Simulation summary

We ran vdW-DF-C09 on an ultrathin sheet of NbMoS4 in C2/m (2 ML) and found that its work function is 6.06 eV.

When a sheet of ZrTiSe4 is calculated with r2SCAN+SOC, the work function is 5.46 eV.

We ran DFT-PBE on the (11-20) ordered W0.5Mo0.5N surface in P3m1 (8.8 Å thick layer) and found that its work function is 4.16 eV.

In experiments on NiSi2 (Fm-3m), the work function is 5.03 eV. When the (111) surface of NiSi2 in Fm-3m (9.3 Å film) is calculated with DFT-PBEsol, the work function is 4.55 eV.

We ran r2SCAN+SOC on the (100) TaRe surface in Cmmm (7.9 Å thick layer) and found that its work function is 4.06 eV.

We ran DFT-PBEsol on the (11-20) ordered SnS0.2Se0.8 surface in R-3m (6.3 Å thick layer) and found that its work function is 4.19 eV.

As measured, PbS (Fm-3m) has a work function of 4.8 eV. We ran DFT-PBE on the (110) face of galena (lead monosulfide) in Fm-3m (6.3 Å thick layer) and found that its work function is 4.04 eV.

We ran DFT-PBE on a (0001) film of VSi2 (about 11 Å thick, with Mo for the outermost V) (remark: doubtful) and found that its work function is 4.27 eV.

We ran DFT-r2SCAN on the (11-20) CoAgAl surface in P3m1 (4.2 Å thick layer) (remark: doubtful) and found that its work function is 4.37 eV.

When a sheet of NbSSe in R3m (4 layers) is calculated with DFT-PBE (remark: doubtful), the work function is 5.64 eV.

When the (110) surface of LiCa2Mg in Fm-3m (8.4 Å film) is calculated with DFT-PBE, the work function is 2.91 eV.

When a (311) film of Au (about 9 Å thick, with Al for the outermost Au) is calculated with DFT-PBEsol, the work function is 4.65 eV.